DFT results

| Compound | System | Functional | Remark | Result |
|---|---|---|---|---|
| SiO2(0001) (α-quartz) with a surface hydroxyl density of 9.7 nm⁻² in the form of geminal silanols | etch step (*O)2SiF2 + H2O(g) → (*O)SiF2(OH) + *OH (H2O breaking the Si-O back bond), 1.44 nm² cell | r²SCAN+rVV10 | - | zero-point correction to the activation barrier (from the adsorbed state) -0.09 eV; zero-point correction to the transition-state energy (relative to the separated reactants) 0.00 eV; zero-point correction to the adsorption energy before reaction 0.09 eV; zero-point correction to the reaction energy (from the separated reactants to the product) 0.09 eV |
| Si0.5Ge0.5(100)-(2×1), with one H on each dimer atom | etch step (*Ge)2(*GeH)SiH + H2O(g) → (*Ge)2SiH(OH) + *GeH2 (H2O breaking the Si-Ge dimer bond), at a site where one Si atom starts bonded to H at 1.49, Ge at 2.38, Ge at 2.39, Ge at 2.44 Å, 1.22 nm² cell | r²SCAN+rVV10 | one random arrangement of the alloy | zero-point correction to the activation barrier (from the adsorbed state) 0.00 eV; zero-point correction to the transition-state energy (relative to the separated reactants) 0.05 eV; zero-point correction to the adsorption energy before reaction 0.05 eV; zero-point correction to the reaction energy (from the separated reactants to the product) 0.00 eV |
| Si(100)-(2×1) with one OH and one H on each dimer, all OH on the same side of the dimer row | etch step (*Si)2(*SiH)Si(OH) + HF(g) + HF(g) → (*Si)2(*SiH)SiF + HF(g) + H2O(g) (HF replacing OH, with a second HF as the proton's relay), 1.18 nm² cell | r²SCAN+rVV10 | the saddle covers only a later part of the step | zero-point correction to the activation barrier (from the adsorbed state) 0.02 eV; zero-point correction to the transition-state energy (relative to the separated reactants) 0.20 eV |
| clean InP(110) | reaction Si2H6(g) → SiH3* + SiH3* (dissociative adsorption; SiH3 goes to the In atom and SiH3 to the P atom) at two top atoms that surface each other across a trough (bare In and bare P), 1.47 nm² cell | r²SCAN+rVV10 | - | zero-point correction to the activation barrier (from the adsorbed state) 0.00 eV; zero-point correction to the transition-state energy (relative to the separated reactants) 0.02 eV; zero-point correction to the adsorption energy before reaction 0.02 eV; zero-point correction to the reaction energy (from the separated reactants to the product) 0.03 eV |
| 4H-polytype SiC(000-1) otherwise covered by H | reaction CH3Cl(g) → CH3* + Cl* (dissociative adsorption) at two neighbouring top atoms (bare C and bare C), 0.98 nm² cell | r²SCAN+rVV10 | - | zero-point correction to the activation barrier (from the adsorbed state) -0.07 eV; zero-point correction to the transition-state energy (relative to the separated reactants) -0.06 eV; zero-point correction to the adsorption energy before reaction 0.02 eV; zero-point correction to the reaction energy (from the separated reactants to the product) 0.09 eV |
| Ge(100)-2×1 with the dangling bond of every dimer atom saturated by one H | etch step (*Ge)GeF3 + HF(g) → *GeH + GeF4(g) (HF breaking the last Ge-Ge back bond; once the site has reacted with 2 HF), 1.28 nm² cell | r²SCAN+rVV10 | - | zero-point correction to the activation barrier (from the adsorbed state) -0.15 eV; zero-point correction to the transition-state energy (relative to the separated reactants) -0.08 eV; zero-point correction to the adsorption energy before reaction 0.08 eV |
| GaN(10-10), with one NH2 on each top Ga and one H on each top N | etch step *Ga + *NH2 + HF(g) → *Ga-F + NH3(g) (HF turning NH2 into NH3), 0.99 nm² cell | r²SCAN+rVV10 | the saddle covers only a later part of the step | zero-point correction to the activation barrier (from the start of the path) 0.02 eV; zero-point correction to the transition-state energy (relative to the separated reactants) 0.14 eV |
| clean Si(001)-2×1, with one Sb atom in the nearest like top site that isn't bonded to the site | reaction PH3(g) → PH2* + H* (dissociative adsorption) at the two atoms of one dimer (bare Si and bare Si), 2.36 nm² cell | r²SCAN+rVV10 | the adsorbed state is at another site | zero-point correction to the activation barrier (from the adsorbed state) -0.09 eV; zero-point correction to the adsorption energy before reaction 0.09 eV |